Calculated properties

r2SCAN shifted to the HSE06 gap + SOC gives Hf2Pt2InBi (space group #122) a calculated onset–gap separation (E_onset − E_gap) of 0.40 eV, a direct optical absorption onset E_onset at 10 μm⁻¹ of 1.75 eV, an absorption coefficient at 589 nm from direct transitions of 26 per μm and a maximum theoretical PV efficiency for a 0.5-micrometer-thick absorber (direct absorption only) of 21.1 %.
r2SCAN meta-GGA predicts that Ce4PaO10 (space group I4/mmm) has a 400–700 nm absorption cross section per volume of a sphere in water in the small-particle limit of 1.8 μm²/μm³ and a 700–1350 nm absorption cross section per volume of a sphere in water in the small-particle limit of 0.46 μm²/μm³.
r2SCAN+rVV10 predicts that C14H11NO4S (space group #2) has a mean atomic volume of 10.1 Å³/atom.
r2SCAN meta-GGA predicts that BiGeF5 (space group #1) has a linear pressure coefficient of Eg of -135 meV/GPa, a calculated band-gap deformation potential dE_g/d ln V of 1.43 eV and a hydrostatic bulk modulus of 10.6 GPa.